Calculated properties

millerite (NiS), (101̄0) face, slab: large / r²SCAN / ΔE_CH₃* (r2SCAN): 0.06 eV
Cu3HgSe4 in P-43m / r²SCAN / shear elastic modulus: 11 GPa / elastic modulus (E): 32 GPa
(001)-oriented Bi2 Hf3 Rh2 surface in I4/mmm, no. 139 / r²SCAN / workfunction: 4.17 eV
(0001)-oriented Mg1 N2 W1 surface in P6̄m2, no. 187 / r²SCAN / workfunction: 3.33 eV